{"compound": "NiCoP4O12", "space_group": "C2/c", "method": "r²SCAN+U and HSE06", "strongest IR peak position [cm-1]": 997, "IIR of the strongest band [km/mol]": 2702, "infrared intensity sum [km/mol]": 12920, "highest polar longitudinal optical phonon frequency [cm-1]": 1371}
{"compound": "PtP2O6F2", "space_group": "P-3, trigonal", "method": "r²SCAN+rVV10 and r²SCAN", "strongest IR peak position [cm-1]": 1037, "IIR of the strongest band [km/mol]": 6098, "infrared intensity sum [km/mol]": 8446, "highest polar longitudinal optical phonon frequency [cm-1]": 1187}
{"compound": "AlGeO3", "space_group": "P-31m, trigonal", "method": "DFT (r2SCAN)", "strongest IR peak position [cm-1]": 558, "IIR of the strongest band [km/mol]": 1325, "infrared intensity sum [km/mol]": 3861, "highest polar longitudinal optical phonon frequency [cm-1]": 855}
{"compound": "α-barium hexafluorozirconate", "method": "DFT (r2SCAN)", "strongest IR peak position [cm-1]": 477, "IIR of the strongest band [km/mol]": 447, "infrared intensity sum [km/mol]": 2371, "highest polar longitudinal optical phonon frequency [cm-1]": 586}
{"compound": "LiSrB3S6", "space_group": "Cc, monoclinic", "method": "DFT (r2SCAN)", "strongest IR peak position [cm-1]": 872, "IIR of the strongest band [km/mol]": 815, "infrared intensity sum [km/mol]": 4715, "highest polar longitudinal optical phonon frequency [cm-1]": 964}
{"compound": "MnSb2Se4", "space_group": "C2/m, monoclinic", "method": "r²SCAN+rVV10 and PBEsol+U", "strongest IR peak position [cm-1]": 108, "IIR of the strongest band [km/mol]": 560, "infrared intensity sum [km/mol]": 2956, "highest polar longitudinal optical phonon frequency [cm-1]": 228}
{"compound": "RbReO4", "space_group": "I41/a", "method": "DFT (r2SCAN)", "strongest IR peak position [cm-1]": 924, "IIR of the strongest band [km/mol]": 975, "infrared intensity sum [km/mol]": 1745, "highest polar longitudinal optical phonon frequency [cm-1]": 970}
{"compound": "TcCl3", "space_group": "C2/m", "method": "PBEsol+U", "strongest IR peak position [cm-1]": 291, "IIR of the strongest band [km/mol]": 174, "infrared intensity sum [km/mol]": 407, "highest polar longitudinal optical phonon frequency [cm-1]": 351}
{"compound": "NiInF6", "space_group": "P-1, triclinic", "method": "r²SCAN+U and HSE06", "strongest IR peak position [cm-1]": 583, "IIR of the strongest band [km/mol]": 547, "infrared intensity sum [km/mol]": 2079, "highest polar longitudinal optical phonon frequency [cm-1]": 674}
{"compound": "Cu2HgSiTeS3", "space_group": "Cm", "method": "DFT (r2SCAN)", "strongest IR peak position [cm-1]": 463, "IIR of the strongest band [km/mol]": 793, "infrared intensity sum [km/mol]": 2480, "highest polar longitudinal optical phonon frequency [cm-1]": 497}
{"compound": "Ba2Ce(CO3)3F", "space_group": "P21/m, monoclinic", "method": "r²SCAN+U and HSE06", "strongest IR peak position [cm-1]": 1427, "IIR of the strongest band [km/mol]": 3418, "infrared intensity sum [km/mol]": 11589, "highest polar longitudinal optical phonon frequency [cm-1]": 1558}
{"compound": "Ba2SnO2Se2", "space_group": "I4/mmm, tetragonal", "method": "DFT (r2SCAN)", "strongest IR peak position [cm-1]": 192, "IIR of the strongest band [km/mol]": 1517, "infrared intensity sum [km/mol]": 4172, "highest polar longitudinal optical phonon frequency [cm-1]": 402}
{"compound": "La3AuO6", "space_group": "P2/m, monoclinic", "method": "DFT (r2SCAN)", "strongest IR peak position [cm-1]": 260, "IIR of the strongest band [km/mol]": 1400, "infrared intensity sum [km/mol]": 8129, "highest polar longitudinal optical phonon frequency [cm-1]": 660}
{"compound": "lanthanum sulfate", "space_group": "C2/c, monoclinic", "method": "DFT (r2SCAN)", "strongest IR peak position [cm-1]": 1058, "IIR of the strongest band [km/mol]": 1997, "infrared intensity sum [km/mol]": 13523, "highest polar longitudinal optical phonon frequency [cm-1]": 1309}
{"compound": "calcium fluoride", "space_group": "P42/mnm, tetragonal", "method": "DFT (r2SCAN)", "strongest IR peak position [cm-1]": 354, "IIR of the strongest band [km/mol]": 405, "infrared intensity sum [km/mol]": 827, "highest polar longitudinal optical phonon frequency [cm-1]": 504, "measured": "CaF2 (fluorite, Fm-3m): zone-centre LO phonon 474 cm⁻¹ (100 K)"}
{"compound": "Sr2Ni(SeO3)2Cl2", "space_group": "P21/c, monoclinic", "method": "r²SCAN+U and HSE06", "strongest IR peak position [cm-1]": 680, "IIR of the strongest band [km/mol]": 1275, "infrared intensity sum [km/mol]": 5283, "highest polar longitudinal optical phonon frequency [cm-1]": 854}
{"compound": "Rb2Sn2O3", "space_group": "R-3m, rhombohedral", "method": "DFT (r2SCAN)", "strongest IR peak position [cm-1]": 541, "IIR of the strongest band [km/mol]": 4006, "infrared intensity sum [km/mol]": 5229, "highest polar longitudinal optical phonon frequency [cm-1]": 730}
{"compound": "NiGeF6", "space_group": "R-3, rhombohedral", "method": "r²SCAN+U and HSE06", "strongest IR peak position [cm-1]": 601, "IIR of the strongest band [km/mol]": 744, "infrared intensity sum [km/mol]": 2031, "highest polar longitudinal optical phonon frequency [cm-1]": 699}
{"compound": "Be2(BO3)F", "space_group": "R-3c, rhombohedral", "method": "DFT (r2SCAN)", "strongest IR peak position [cm-1]": 1312, "IIR of the strongest band [km/mol]": 2027, "infrared intensity sum [km/mol]": 5457, "highest polar longitudinal optical phonon frequency [cm-1]": 1460}
{"compound": "LaIrSbO6", "space_group": "P312", "method": "PBEsol+U", "strongest IR peak position [cm-1]": 482, "IIR of the strongest band [km/mol]": 2710, "infrared intensity sum [km/mol]": 6723, "highest polar longitudinal optical phonon frequency [cm-1]": 664}
{"compound": "cadmium sulphide", "space_group": "P63mc, hexagonal", "method": "r²SCAN+rVV10 and r²SCAN", "strongest IR peak position [cm-1]": 236, "IIR of the strongest band [km/mol]": 363, "infrared intensity sum [km/mol]": 551, "highest polar longitudinal optical phonon frequency [cm-1]": 301, "measured": "CdS (wurtzite, P63mc): zone-centre LO phonon 305 cm⁻¹ (A1, approximate)"}
{"compound": "KTcCl3", "space_group": "C2/c, monoclinic", "method": "r²SCAN+rVV10 and r²SCAN", "strongest IR peak position [cm-1]": 310, "IIR of the strongest band [km/mol]": 133, "infrared intensity sum [km/mol]": 435, "highest polar longitudinal optical phonon frequency [cm-1]": 401}
{"compound": "Cu3POSe3", "space_group": "Cm, monoclinic", "method": "DFT (r2SCAN)", "strongest IR peak position [cm-1]": 998, "IIR of the strongest band [km/mol]": 985, "infrared intensity sum [km/mol]": 2492, "highest polar longitudinal optical phonon frequency [cm-1]": 1019}
{"compound": "CuGa3As2Te2", "space_group": "P-4m2", "method": "r²SCAN+rVV10 and r²SCAN", "strongest IR peak position [cm-1]": 252, "IIR of the strongest band [km/mol]": 655, "infrared intensity sum [km/mol]": 1178, "highest polar longitudinal optical phonon frequency [cm-1]": 271}
{"compound": "AgCoF6", "space_group": "P-1", "method": "r²SCAN+U+rVV10 and HSE06", "strongest IR peak position [cm-1]": 651, "IIR of the strongest band [km/mol]": 543, "infrared intensity sum [km/mol]": 2311, "highest polar longitudinal optical phonon frequency [cm-1]": 725}
{"compound": "Ca5Ta4O15", "space_group": "P-3c1, trigonal", "method": "DFT (r2SCAN)", "strongest IR peak position [cm-1]": 583, "IIR of the strongest band [km/mol]": 4968, "infrared intensity sum [km/mol]": 29228, "highest polar longitudinal optical phonon frequency [cm-1]": 881}
{"compound": "RbCu3S2", "space_group": "C2/m, monoclinic", "method": "DFT (r2SCAN)", "strongest IR peak position [cm-1]": 173, "IIR of the strongest band [km/mol]": 278, "infrared intensity sum [km/mol]": 727, "highest polar longitudinal optical phonon frequency [cm-1]": 315}
{"compound": "RbGd2CuS4", "space_group": "Cmcm, orthorhombic", "method": "r²SCAN and PBEsol", "strongest IR peak position [cm-1]": 178, "IIR of the strongest band [km/mol]": 920, "infrared intensity sum [km/mol]": 3003, "highest polar longitudinal optical phonon frequency [cm-1]": 325}
{"compound": "SrLaCuTeS2", "space_group": "Cmcm, orthorhombic", "method": "r²SCAN+rVV10 and r²SCAN", "strongest IR peak position [cm-1]": 200, "IIR of the strongest band [km/mol]": 725, "infrared intensity sum [km/mol]": 1824, "highest polar longitudinal optical phonon frequency [cm-1]": 290}
{"compound": "zinc sulphide", "space_group": "P3m1, trigonal", "method": "DFT (r2SCAN)", "strongest IR peak position [cm-1]": 274, "IIR of the strongest band [km/mol]": 339, "infrared intensity sum [km/mol]": 532, "highest polar longitudinal optical phonon frequency [cm-1]": 343, "measured": "ZnS (zincblende, F-43m): zone-centre LO phonon 350 cm⁻¹"}
{"compound": "LiGaSi", "space_group": "F-43m, cubic", "method": "DFT (r2SCAN)", "strongest IR peak position [cm-1]": 326, "IIR of the strongest band [km/mol]": 473, "infrared intensity sum [km/mol]": 759, "highest polar longitudinal optical phonon frequency [cm-1]": 349}
{"compound": "RuOCl2", "space_group": "Immm, orthorhombic", "method": "r²SCAN+rVV10 and HSE06", "strongest IR peak position [cm-1]": 683, "IIR of the strongest band [km/mol]": 18447, "infrared intensity sum [km/mol]": 19169, "highest polar longitudinal optical phonon frequency [cm-1]": 964}